Simulation summary

ωB97X-D3(BJ) run on pre-reactive complex for the protonolysis reaction WCl5 + HCOOH → W(HCOO)Cl4 + HCl in the gas phase, doublet finished: scissile W–Cl bond distance = 2.40 angstrom, Mayer bond order of the W–Cl bond broken in the reaction = 0.83, scissile H–O bond distance = 1.00 angstrom, Mayer bond order of the H–O bond broken in the reaction = 0.85, W–O separation for the bond created by the reaction = 2.22 angstrom, Mayer bond order of the W–O bond formed in the reaction = 0.37
optB88-vdW//rev-vdW-DF2 run on Ti(CH3CH(CH3)O)2(NH2) adsorbed on N/Ti-terminated TiN(100) (remark: the same calculation in rev-vdW-DF2 missed its lab check) finished: formation energy relative to Ti(s), CH4(g), H2O(g), NH3(g) and H2(g) = -1.14 eV
HSE06 + Boltzmann transport with a constant relaxation time run on YZnSn (P63/mmc), r2SCAN structure (remark: the same calculation in r2SCAN missed its lab check on Hall coefficients for a constant mean free path) finished: weak-field ordinary Hall coefficient at 295 K with the magnetic field along the a axis = -8.62 ×10⁻¹⁰ m³/C, low-field ordinary Hall coefficient RH at 295 K for B ∥ c = 10.5 ×10⁻¹⁰ m³/C, ordinary ⟨RH⟩ (295 K, B → 0, orientation average) = -2.25 ×10⁻¹⁰ m³/C
PBEsol run on Ti (P63/mmc, no. 194), randomly distributed N interstitials, 3.1 per 100 lattice sites finished: shortest N–N distance = 2.95 angstrom, closest N···Ti contact = 2.03 angstrom, shortest Ti–Ti distance = 2.80 angstrom
transition-state theory on HSE06-D3(BJ)//r2SCAN+rVV10 run on hydrogen-terminated Si(110) surface, reaction GeCl4(g) + H* → GeCl3* + HCl(g) (exchange with a surface group; the two bonds swap partners) at a surface Si atom, 1.25 nm² cell (remark: not checked against measurements) finished: log10(kf/s⁻¹) at 800 °C starting from the adsorbed pre-reaction complex = 2.4, log10(kf/s⁻¹) at 1000 °C starting from the adsorbed pre-reaction complex = 4.1
RPBE//rev-vdW-DF2 run on the reaction CHCHCHCHCHCC* + O* → CCHCHCHCHCC* + OH* on Mo(110) (remark: not checked against measurements) finished: surface reaction energy ΔE, each adsorbate in its own cell = 0.77 eV
HSE06 on r2SCAN geometries run on underdense amorphous InGaZnO4 of density 5.53 g/cm³, Zn atom (neighbours O at 1.94, 1.99, 2.04 and 2.35 Å; nearest metal Ga at 2.96 Å; 6.34 Å from the defect) at an O vacancy holding one H (charge 0; as H on metal; the missing O was bonded to 1 In, 2 Ga and 1 Zn; nearest metals Ga at 1.8 Å, In at 2.5 Å, Ga at 2.6 Å, Zn at 2.6 Å and Zn at 3.3 Å) (remark: not checked against measurements; a learned potential made the glass; it may ionize in a larger cell; the isotropic part lacks core polarization; this form is never the stable one in HSE06) finished: Fermi contact term a_iso for ⁶⁷Zn = 13.7 MHz, ⁶⁷Zn hyperfine principal value (smallest in magnitude) = 13.5 MHz, intermediate-magnitude principal component of the zinc-67 hyperfine interaction = 13.6 MHz, ⁶⁷Zn hyperfine tensor eigenvalue of greatest magnitude = 14.1 MHz
PBE0-D3(BJ)/SMD//B3LYP-D4 run on Sn silicate Sn-O scission by H2O2(aq) (cluster model Sn(OH)3-OSi(OH)3, no O-O scission), 3 further explicit waters, etchant at 1 mol/L, a path on which the metal first binds the new group (remark: this method missed its lab check; the metal has fewer neighbors than in many solids, so may react far more easily than its film; the metal may hold too few waters; ωB97M-V's barriers on metals are below measured ones; forms with a further bridge, which can be much lower, were left out) finished: Gibbs free energy barrier at 25 °C (largest rise from the reactants or any preceding minimum) = 47.5 kJ mol⁻¹, lg(k/s⁻¹) per bond from Eyring theory at 25 °C and c(etchant) = 1 mol/L = 4.5
r2SCAN+rVV10 run on NH2/NH-terminated β-Si3N4(0001) (6.0 NH2 nm⁻², 6.0 NH nm⁻²), gain peak (mostly the antisymmetric N-H stretch of weakly hydrogen-bonded NH2 bonded to Si) in the infrared difference spectrum (after less before, reacting groups only, field normal to the surface, 20 cm-1 line width) of the step N-H* + Hf(MeCp)2Me(OMe) → N-Hf(MeCp)2(OMe)* + CH4, 1.5 nm² cell (remark: such values missed their lab check in r2SCAN+rVV10; the product may have lower forms) finished: harmonic vibrational frequency = 3595 cm-1
CCSD(T)//ωB97X-D3(BJ) run on the gas-phase dissociative ionization e⁻ + Al(nBu)Cl2 → AlCl2 + nBu⁺ (rearranged) + 2 e⁻ (remark: not checked against measurements) finished: 0 K thermochemical limit for the reaction = 10.57 eV
ωB97X-D3(BJ) run on gaseous MoO2Cl⁻, triplet, anion of: chlorodioxomolybdenum (remark: a ground state's spin is unsure) finished: harmonic frequency 1 of 6 (lowest to highest) = 120 cm-1, harmonic frequency 2 of 6 (lowest to highest) = 143 cm-1, harmonic frequency 3 of 6 (lowest to highest) = 261 cm-1, harmonic frequency 4 of 6 (lowest to highest) = 373 cm-1, harmonic frequency 5 of 6 (lowest to highest) = 909 cm-1, harmonic frequency 6 of 6 (lowest to highest) = 982 cm-1
RPBE run on H2O on clean Co(0001), coverage 1.19 per nm², intact (remark: the same calculation in r2SCAN+rVV10 missed its lab check) finished: adsorption energy, negative when adsorption is favourable = -0.09 eV